{"formula": "MgO", "sg": "Fm-3m", "case": "B on Mg's site next to a vacancy of O, charge +1, Cs symmetry", "xc": "r2SCAN", "average distance between the defect B atom and 2 neighboring O atoms [Å]": 1.426, "net μ_spin [Bohr magnetons]": 0}